Calculated properties

compound  space group  system  functional  result
scheelite zirconium germanate  -  (001) surface, 7.9-Å-thick slab  vdW-DF-cx  computed Eg^dir 3.866 eV
LiSr4Mg  I422, tetragonal  In substituting for Li, 1 out of 4  DFT (PBEsol)  D(E) averaged from about 0.4 eV below to about 0.4 eV above EF 1.130 states/eV per atom